Formula; Symmetry; Case; Functional; Result
ZrSSe; P3m1; -; optB88-vdW; B0 38 GPa
ScIn2GaO6; P-6m2; at 2 GPa; DFT (PBE); ΔV/V -1.226 %